Q: What does PBEsol on r2SCAN geometries give for Sb_Ta in a-Ir45Ta55 (average over sites) (remark: the same calculation in r2SCAN missed its lab check; a learned potential made the glass; only 2 sites gave a value; sites were chosen for an easy hop of the host's atom)?
A: The E_a(vacancy hop) − E_a(Ta self-hop), from barrier difference minus vacancy binding is -0.87 eV.